Simulation summary

Compound	System	Method	Remark	Result
fcc Cu(111) with a thin Cu2O capping layer generated by melt-quench	areal atomic density of layer 41 nm⁻², 2 samples averaged, 89 Å² periodic surface cell	LAK + Boltzmann transport	the same calculation in r2SCAN missed its lab check; a learned potential made the layer	diffuse scattering fraction 1 - p (0 for specular scattering) 0.641; Δρ·d per surface, thick-film limit 7.52 μΩ cm nm
CsCl-type RuSi(110) roughened by a half-monolayer strip of its own atoms between two straight steps	step-to-step spacing L ≈ 12.4 Å, 72 Å² periodic surface cell	PBEsol + Boltzmann transport	the same calculation in r2SCAN missed its lab check on pure metals	diffuse scattering fraction 1 - p (0 for specular scattering) 0.462; surface-scattering contribution to the resistivity–thickness product per surface, thick-film limit, averaged over current directions 14.33 μΩ cm nm; per-surface coefficient of the 1/thickness term in thick-film resistivity along [001], parallel to the step edges 8.54 μΩ cm nm; excess resistivity–thickness product per surface in the thick-film limit, with current along [1-10] normal to the step edges 19.99 μΩ cm nm
Al-terminated θ-CuAl2(001) under a thin melt-quenched Al2O3 layer	areal atomic density of layer 49 nm⁻², 2 samples averaged, 144 Å² periodic surface cell	r2SCAN + Boltzmann transport	this method missed its lab check on pure metals; a learned potential made the layer	diffuse scattering fraction 1 - p (0 for specular scattering) 0.736; Δρ·d per surface, thick-film limit 14.64 μΩ cm nm
CsCl-type IrAl(110) with a flat, clean surface	primitive surface cell	r2SCAN + Boltzmann transport	this method missed its lab check on pure metals	diffuse scattering fraction 1 - p (0 for specular scattering) 0.251; surface-scattering contribution to the resistivity–thickness product per surface, thick-film limit, averaged over current directions 10.92 μΩ cm nm; (ρ_film − ρ0)·t/2 for a thick film with two identical surfaces, j ∥ [001] 1.70 μΩ cm nm; (ρ_film − ρ0)·t/2 for a thick film with two identical surfaces, j ∥ [1-10] 19.89 μΩ cm nm; 1 - p, unrelaxed (0 for a specular surface) 0.264; Δρ·d per surface, thick-film limit, p = 0 43.45 μΩ cm nm
bcc W(100) with one adsorbed W atom per cell	lateral cell area of 161 Å²	PBEsol + Boltzmann transport	the same calculation in r2SCAN missed its lab check; the bare face reconstructs in this cell	diffuse scattering fraction 1 - p (0 for specular scattering) 0.696; Δρ·d per surface, thick-film limit 12.05 μΩ cm nm; non-specular (diffuse) scattering cross section per defect 34.8 Å²; defect-induced increase in the resistivity-thickness product, scaled to a defect density of 1 nm⁻² 6.02 μΩ cm nm
fcc Ir(111) with one adsorbed Ir atom per cell	lateral cell area of 102 Å²	PBEsol + Boltzmann transport	the same calculation in r2SCAN missed its lab check	diffuse scattering fraction 1 - p (0 for specular scattering) 0.739; Δρ·d per surface, thick-film limit 4.34 μΩ cm nm; non-specular (diffuse) scattering cross section per defect 20.8 Å²; defect-induced increase in the resistivity-thickness product, scaled to a defect density of 1 nm⁻² 1.22 μΩ cm nm
D019 Al3Y(0001) with one adsorbed H atom per cell	137 Å² surface cell	PBEsol + Boltzmann transport	the same calculation in r2SCAN missed its lab check on pure metals	diffuse scattering fraction 1 - p (0 for specular scattering) 0.498; Δρ·d per surface, thick-film limit 30.37 μΩ cm nm; non-specular (diffuse) scattering cross section per defect 22.7 Å²; defect-induced increase in the resistivity-thickness product, scaled to a defect density of 1 nm⁻² 13.81 μΩ cm nm
MnP-type NiSi(010) roughened by a half-monolayer strip of its own atoms between two straight steps	step-to-step spacing L ≈ 11.1 Å, 114 Å² periodic surface cell	r2SCAN + Boltzmann transport	this method missed its lab check on pure metals; the bare face reconstructs in this cell	diffuse scattering fraction 1 - p (0 for specular scattering) 0.691; surface-scattering contribution to the resistivity–thickness product per surface, thick-film limit, averaged over current directions 14.99 μΩ cm nm; per-surface coefficient of the 1/thickness term in thick-film resistivity along [100], parallel to the step edges 8.31 μΩ cm nm; excess resistivity–thickness product per surface in the thick-film limit, with current along [001] normal to the step edges 21.77 μΩ cm nm
NiAl(110) (CsCl structure type) with a single H atom adsorbed per surface supercell	lateral cell area of 93 Å²	LAK + Boltzmann transport	the same calculation in r2SCAN missed its lab check on pure metals	diffuse scattering fraction 1 - p (0 for specular scattering) 0.333; surface-scattering contribution to the resistivity–thickness product per surface, thick-film limit, averaged over current directions 4.63 μΩ cm nm; (ρ_film − ρ0)·t/2 for a thick film with two identical surfaces, j ∥ [001] 3.70 μΩ cm nm; (ρ_film − ρ0)·t/2 for a thick film with two identical surfaces, j ∥ [1-10] 5.56 μΩ cm nm; non-specular (diffuse) scattering cross section per defect 9.9 Å²; defect-induced increase in the resistivity-thickness product, scaled to a defect density of 1 nm⁻² 1.38 μΩ cm nm
Si-term. B20-CoSi(111), clean flat surface	slab cut with (Co) as the second layer, 0.24 Å beneath the top one, primitive surface mesh	LAK + Boltzmann transport	the same calculation in r2SCAN missed its lab check on pure metals; leaves out conduction by topological surface states; a lower electronic state was found but not used	diffuse scattering fraction 1 - p (0 for specular scattering) 0.457; Δρ·d per surface, thick-film limit 116.45 μΩ cm nm; 1 - p, unrelaxed (0 for a specular surface) 0.460; Δρ·d per surface, thick-film limit, p = 0 254.86 μΩ cm nm
Al termination of θ-CuAl2(100) at an adsorbate coverage of one O atom per simulation cell	terminated with the top layer 1.09 Å above the next ((Al)) layer, surface cell area 115 Å²	LAK + Boltzmann transport	the same calculation in r2SCAN missed its lab check on pure metals; the bare face reconstructs in this cell; includes a change of the whole surface's reconstruction	diffuse scattering fraction 1 - p (0 for specular scattering) 0.644; surface-scattering contribution to the resistivity–thickness product per surface, thick-film limit, averaged over current directions 9.58 μΩ cm nm; (ρ_film − ρ0)·t/2 for a thick film with two identical surfaces, j ∥ [001] 8.05 μΩ cm nm; (ρ_film − ρ0)·t/2 for a thick film with two identical surfaces, j ∥ [010] 11.12 μΩ cm nm; non-specular (diffuse) scattering cross section per defect 18.7 Å²; defect-induced increase in the resistivity-thickness product, scaled to a defect density of 1 nm⁻² 2.79 μΩ cm nm
bcc Mo(100) roughened by 0.5 monolayer of its own atoms on random lattice sites and then with 3.8 Cl atoms per nm², deposited at random and annealed	sample-averaged (N = 2), 159 Å² surface area per cell	r2SCAN + Boltzmann transport	this method missed its lab check; the bare face reconstructs in this cell	diffuse scattering fraction 1 - p (0 for specular scattering) 0.828; Δρ·d per surface, thick-film limit 10.60 μΩ cm nm
C54 TiSi2(001) with 3.8 Cl atoms per nm², deposited at random and annealed	mean of 2 samples, 157 Å² surface cell, with a the shortest axis and c the longest	r2SCAN + Boltzmann transport	this method missed its lab check on pure metals; the bare face reconstructs in this cell; the samples are probably one ordered structure	diffuse scattering fraction 1 - p (0 for specular scattering) 0.328; surface-scattering contribution to the resistivity–thickness product per surface, thick-film limit, averaged over current directions 5.39 μΩ cm nm; (ρ_film − ρ0)·t/2 for a thick film with two identical surfaces, j ∥ [100] 5.03 μΩ cm nm; (ρ_film − ρ0)·t/2 for a thick film with two identical surfaces, j ∥ [010] 5.76 μΩ cm nm
Pnma Rh2Si(010) with 12.4 O atoms per nm², deposited at random and annealed	sample-averaged (N = 2), 80 Å² surface area per cell	LAK + Boltzmann transport	the same calculation in r2SCAN missed its lab check on pure metals; a wider cell would probably scatter more; some of the deposited atoms didn't stay	diffuse scattering fraction 1 - p (0 for specular scattering) 0.700; surface-scattering contribution to the resistivity–thickness product per surface, thick-film limit, averaged over current directions 16.76 μΩ cm nm; (ρ_film − ρ0)·t/2 for a thick film with two identical surfaces, j ∥ [100] 21.77 μΩ cm nm; (ρ_film − ρ0)·t/2 for a thick film with two identical surfaces, j ∥ [001] 11.75 μΩ cm nm
bcc W(110) with a thin SiO2 capping layer made by melt-quenching	areal atomic density of layer 40 nm⁻², 2 samples averaged, 114 Å² periodic surface cell	LAK + Boltzmann transport	the same calculation in r2SCAN missed its lab check; a learned potential made the layer	diffuse scattering fraction 1 - p (0 for specular scattering) 0.619; surface-scattering contribution to the resistivity–thickness product per surface, thick-film limit, averaged over current directions 10.10 μΩ cm nm; (ρ_film − ρ0)·t/2 for a thick film with two identical surfaces, j ∥ [001] 13.59 μΩ cm nm; (ρ_film − ρ0)·t/2 for a thick film with two identical surfaces, j ∥ [1-10] 6.59 μΩ cm nm
MnP-type PtSi(010) with a flat, clean surface	primitive surface cell	r2SCAN + Boltzmann transport	this method missed its lab check on pure metals	diffuse scattering fraction 1 - p (0 for specular scattering) 0.295; surface-scattering contribution to the resistivity–thickness product per surface, thick-film limit, averaged over current directions 8.60 μΩ cm nm; (ρ_film − ρ0)·t/2 for a thick film with two identical surfaces, j ∥ [100] 10.94 μΩ cm nm; (ρ_film − ρ0)·t/2 for a thick film with two identical surfaces, j ∥ [001] 6.32 μΩ cm nm; 1 - p, unrelaxed (0 for a specular surface) 0.290; Δρ·d per surface, thick-film limit, p = 0 29.11 μΩ cm nm
Si-terminated C11b-WSi2(001) surface, atomically flat and clean	slab cut with (Si) as the second layer, 1.32 Å beneath the top one, primitive surface mesh	PBEsol + Boltzmann transport	the same calculation in r2SCAN missed its lab check on pure metals	diffuse scattering fraction 1 - p (0 for specular scattering) 0.007; Δρ·d per surface, thick-film limit 0.37 μΩ cm nm; 1 - p, unrelaxed (0 for a specular surface) 0.007; Δρ·d per surface, thick-film limit, p = 0 53.19 μΩ cm nm
fcc Rh(100) with a thin Al2O3 capping layer generated by melt-quench	areal atomic density of layer 52 nm⁻², 2 samples averaged, 116 Å² periodic surface cell	r2SCAN + Boltzmann transport	this method missed its lab check; a learned potential made the layer	diffuse scattering fraction 1 - p (0 for specular scattering) 0.701; Δρ·d per surface, thick-film limit 4.67 μΩ cm nm
hcp Ru(10-10) with 16.3 O atoms per nm², deposited at random and annealed	mean of 2 samples, cut with its top layer 0.78 Å above the next, 92 Å² surface cell	LAK + Boltzmann transport	the same calculation in r2SCAN missed its lab check	diffuse scattering fraction 1 - p (0 for specular scattering) 0.777; surface-scattering contribution to the resistivity–thickness product per surface, thick-film limit, averaged over current directions 5.26 μΩ cm nm; (ρ_film − ρ0)·t/2 for a thick film with two identical surfaces, j ∥ [1-210] 7.04 μΩ cm nm; (ρ_film − ρ0)·t/2 for a thick film with two identical surfaces, j ∥ [0001] 3.47 μΩ cm nm
face-centered cubic Cu(111) with one adsorbed Cl atom in each surface cell	lateral cell area of 89 Å²	r2SCAN + Boltzmann transport	this method missed its lab check	diffuse scattering fraction 1 - p (0 for specular scattering) 0.329; Δρ·d per surface, thick-film limit 3.83 μΩ cm nm; non-specular (diffuse) scattering cross section per defect 11.5 Å²; defect-induced increase in the resistivity-thickness product, scaled to a defect density of 1 nm⁻² 1.34 μΩ cm nm
P21/m AuAl(010) under a thin melt-quenched Al2O3 layer	layer of 50 atoms per nm², mean of 2 samples, 160 Å² surface cell, cell with β = 92°	PBEsol + Boltzmann transport	the same calculation in r2SCAN missed its lab check on pure metals; a learned potential made the layer; a wider cell would probably scatter more	diffuse scattering fraction 1 - p (0 for specular scattering) 0.712; surface-scattering contribution to the resistivity–thickness product per surface, thick-film limit, averaged over current directions 14.29 μΩ cm nm; (ρ_film − ρ0)·t/2 for a thick film with two identical surfaces, j ∥ [100] 18.45 μΩ cm nm; added resistivity times thickness per surface of a thick film (current perpendicular to [100]) 10.11 μΩ cm nm
Al-terminated CsCl-type RuAl(100) with one adsorbed H atom per cell	142 Å² surface cell	LAK + Boltzmann transport	the same calculation in r2SCAN missed its lab check on pure metals; a wider cell would probably scatter more	diffuse scattering fraction 1 - p (0 for specular scattering) 0.032; Δρ·d per surface, thick-film limit 0.27 μΩ cm nm; non-specular (diffuse) scattering cross section per defect 2.6 Å²; defect-induced increase in the resistivity-thickness product, scaled to a defect density of 1 nm⁻² 0.21 μΩ cm nm
Pmmn Cu3Al(100) with one adsorbed N atom per cell	92 Å² surface cell, with the a axis shorter than b	r2SCAN + Boltzmann transport	this method missed its lab check on pure metals	diffuse scattering fraction 1 - p (0 for specular scattering) 0.548; surface-scattering contribution to the resistivity–thickness product per surface, thick-film limit, averaged over current directions 9.18 μΩ cm nm; (ρ_film − ρ0)·t/2 for a thick film with two identical surfaces, j ∥ [001] 8.53 μΩ cm nm; (ρ_film − ρ0)·t/2 for a thick film with two identical surfaces, j ∥ [010] 9.82 μΩ cm nm; non-specular (diffuse) scattering cross section per defect 40.8 Å²; defect-induced increase in the resistivity-thickness product, scaled to a defect density of 1 nm⁻² 6.82 μΩ cm nm
Hf-terminated CuAl2-type Hf2Si(110) with a flat, clean surface	cut with its top layer 0.87 Å above the next (Si) layer, primitive surface cell	r2SCAN + Boltzmann transport	this method missed its lab check on pure metals	diffuse scattering fraction 1 - p (0 for specular scattering) 0.285; surface-scattering contribution to the resistivity–thickness product per surface, thick-film limit, averaged over current directions 9.63 μΩ cm nm; (ρ_film − ρ0)·t/2 for a thick film with two identical surfaces, j ∥ [001] 6.40 μΩ cm nm; (ρ_film − ρ0)·t/2 for a thick film with two identical surfaces, j ∥ [1-10] 12.93 μΩ cm nm; 1 - p, unrelaxed (0 for a specular surface) 0.266; Δρ·d per surface, thick-film limit, p = 0 33.73 μΩ cm nm
C54 TiSi2(001) under a thin melt-quenched SiO2 layer	layer of 38 atoms per nm², mean of 2 samples, 157 Å² surface cell, with a the shortest axis and c the longest	r2SCAN + Boltzmann transport	this method missed its lab check on pure metals; a learned potential made the layer; the bare face reconstructs in this cell	diffuse scattering fraction 1 - p (0 for specular scattering) 0.730; surface-scattering contribution to the resistivity–thickness product per surface, thick-film limit, averaged over current directions 11.99 μΩ cm nm; (ρ_film − ρ0)·t/2 for a thick film with two identical surfaces, j ∥ [100] 13.37 μΩ cm nm; (ρ_film − ρ0)·t/2 for a thick film with two identical surfaces, j ∥ [010] 10.61 μΩ cm nm
OsAl(110) (CsCl structure type) with a single H atom adsorbed per surface supercell	lateral cell area of 102 Å²	LAK + Boltzmann transport	the same calculation in r2SCAN missed its lab check on pure metals; the bare face reconstructs in this cell	diffuse scattering fraction 1 - p (0 for specular scattering) 0.625; surface-scattering contribution to the resistivity–thickness product per surface, thick-film limit, averaged over current directions 6.93 μΩ cm nm; (ρ_film − ρ0)·t/2 for a thick film with two identical surfaces, j ∥ [001] 3.14 μΩ cm nm; (ρ_film − ρ0)·t/2 for a thick film with two identical surfaces, j ∥ [1-10] 10.72 μΩ cm nm; non-specular (diffuse) scattering cross section per defect 7.1 Å²; defect-induced increase in the resistivity-thickness product, scaled to a defect density of 1 nm⁻² 0.78 μΩ cm nm
Si-terminated fluorite CoSi2(111) roughened by 0.5 monolayer of its own atoms on random lattice sites	2 samples averaged, outermost atomic plane 0.77 Å from the next (Co) plane at cleavage, simulation cell area 147 Å²	PBEsol + Boltzmann transport	the same calculation in r2SCAN missed its lab check on pure metals; a lower electronic state was found but not used	diffuse scattering fraction 1 - p (0 for specular scattering) 0.798; Δρ·d per surface, thick-film limit 14.84 μΩ cm nm
face-centered cubic Rh(111) with one adsorbed S atom in each surface cell	lateral cell area of 100 Å²	PBEsol + Boltzmann transport	the same calculation in r2SCAN missed its lab check	diffuse scattering fraction 1 - p (0 for specular scattering) 0.781; Δρ·d per surface, thick-film limit 4.08 μΩ cm nm; non-specular (diffuse) scattering cross section per defect 15.8 Å²; defect-induced increase in the resistivity-thickness product, scaled to a defect density of 1 nm⁻² 0.83 μΩ cm nm
Cu3Au-type Al3Lu(111) with one adsorbed carbon atom per surface cell	lateral cell area of 120 Å²	LAK + Boltzmann transport	the same calculation in r2SCAN missed its lab check on pure metals	diffuse scattering fraction 1 - p (0 for specular scattering) 0.593; Δρ·d per surface, thick-film limit 13.11 μΩ cm nm; non-specular (diffuse) scattering cross section per defect -6.0 Å²; defect-induced increase in the resistivity-thickness product, scaled to a defect density of 1 nm⁻² -1.33 μΩ cm nm
CsCl-type ScAl(110) with 7.8 O atoms per nm², deposited at random and annealed	mean of 2 samples, 128 Å² surface cell	PBEsol + Boltzmann transport	the same calculation in r2SCAN missed its lab check on pure metals; the bare face reconstructs in this cell	diffuse scattering fraction 1 - p (0 for specular scattering) 0.570; surface-scattering contribution to the resistivity–thickness product per surface, thick-film limit, averaged over current directions 21.64 μΩ cm nm; (ρ_film − ρ0)·t/2 for a thick film with two identical surfaces, j ∥ [001] 21.42 μΩ cm nm; (ρ_film − ρ0)·t/2 for a thick film with two identical surfaces, j ∥ [1-10] 21.87 μΩ cm nm
CsCl-type IrAl(110) under a thin melt-quenched SiC layer	layer of 43 atoms per nm², mean of 2 samples, 101 Å² surface cell	LAK + Boltzmann transport	the same calculation in r2SCAN missed its lab check on pure metals; a learned potential made the layer; a wider cell would probably scatter more	diffuse scattering fraction 1 - p (0 for specular scattering) 0.368; surface-scattering contribution to the resistivity–thickness product per surface, thick-film limit, averaged over current directions 17.96 μΩ cm nm; (ρ_film − ρ0)·t/2 for a thick film with two identical surfaces, j ∥ [001] 8.58 μΩ cm nm; (ρ_film − ρ0)·t/2 for a thick film with two identical surfaces, j ∥ [1-10] 27.64 μΩ cm nm
P-3m1 Pt2Al3(01-12) under a thin melt-quenched TiN layer	areal atomic density of layer 44 nm⁻², 2 samples averaged, 151 Å² periodic surface cell	PBEsol + spin-orbit coupling + Boltzmann transport	the same calculation in r2SCAN missed its lab check on pure metals; a learned potential made the layer; so thin a layer can crystallize, which makes the result depend on the cell	diffuse scattering fraction 1 - p (0 for specular scattering) 0.848; surface-scattering contribution to the resistivity–thickness product per surface, thick-film limit, averaged over current directions 25.31 μΩ cm nm; (ρ_film − ρ0)·t/2 for a thick film with two identical surfaces, j ∥ [2-1-10] 19.52 μΩ cm nm; (ρ_film − ρ0)·t/2 for a thick film with two identical surfaces, j ∥ [01-1-1] 31.12 μΩ cm nm